First-principles data

Within transition-state theory on r2SCAN+rVV10, the reaction O-H* + Mo(PhEt)2 → O-Mo(PhEt)(PhEt·H)* (Mo(PhEt)2 = bis(ethylbenzene)molybdenum) at a full inhibitor layer of bis(dimethylamino)dimethylsilane (bound by SiMe2(NMe2)2 + H* → SiC4H12N* + C2H7N; 2.1 per nm²), less one molecule per cell, on amorphous SiO₂ surface with an OH density of 4.1 nm⁻² (1.45 nm² periodic slab, gas held at 10 Pa) (remark: not checked against measurements; a lower path may exist; a spectator ligand has slipped on or left its metal; an unconfirmed saddle; one patch of a glass that a learned potential made; the reference layer relaxed to a lower form; the slab has a lower form; with estimated vibrations) is found to have an Arrhenius activation energy for reaction from the adsorbed state (250 °C) of 2.55 eV, a log10 of the forward prefactor in s⁻¹ at 250 °C, with the adsorbed state as the initial state of 12.7, a decadic logarithm of the rate coefficient in s⁻¹ for reaction out of the adsorbed state at 250 °C of -11.8, a log10 of the backward rate constant (s⁻¹) at 250 °C of -3.1 and a log10 of the reactive uptake coefficient at 250 °C of -22.5.